{"compound": "Si at the Σ3 (111)[1-10] symmetric tilt grain boundary in bcc W", "system": "interstitial, 2.87 solute atoms per nm²", "method": "r2SCAN + Landauer transport", "remark": "this method missed its lab check on pure metals' clean boundaries; may not be converged", "added area-specific resistance vs. the undoped boundary [fΩ m²]": -0.090, "area-normalized resistance [fΩ m²]": 1.38, "average electron reflection coefficient [%]": 53.8, "area-normalised Landauer conductance, G/A [×10¹⁵ S/m²]": 0.3896}
{"compound": "Ta-decorated Σ13 [-111](431) symmetrical tilt boundary in fcc copper", "system": "substituting for Cu, 3.07 solute atoms per nm²", "method": "LAK + Landauer transport", "remark": "the same calculation in r2SCAN missed its lab check on pure metals' clean boundaries; may not be converged", "added area-specific resistance vs. the undoped boundary [fΩ m²]": 0.491, "area-normalized resistance [fΩ m²]": 0.638, "average electron reflection coefficient [%]": 42.4, "area-normalised Landauer conductance, G/A [×10¹⁵ S/m²]": 0.6643}
{"compound": "Mo at the Σ3(111)[1-10] symmetric tilt CTB of fcc Ir", "system": "substituting for Ir, 5.21 solute atoms per nm²", "method": "PBEsol + Landauer transport", "remark": "the same calculation in r2SCAN missed its lab check on pure metals' clean boundaries; may not be converged", "added area-specific resistance vs. the undoped boundary [fΩ m²]": 0.272, "area-normalized resistance [fΩ m²]": 0.369, "average electron reflection coefficient [%]": 41.4, "area-normalised Landauer conductance, G/A [×10¹⁵ S/m²]": 1.123}
{"compound": "Ag at the symmetric (10-13)[1-210] tilt GB in Ru (hcp)", "system": "substituting for Ru, 4.5 solute atoms per nm²", "method": "PBEsol + Landauer transport", "remark": "the same calculation in r2SCAN missed its lab check on pure metals' clean boundaries; may not be converged", "added area-specific resistance vs. the undoped boundary [fΩ m²]": 0.197, "area-normalized resistance [fΩ m²]": 0.517, "average electron reflection coefficient [%]": 47.4, "area-normalised Landauer conductance, G/A [×10¹⁵ S/m²]": 0.9182}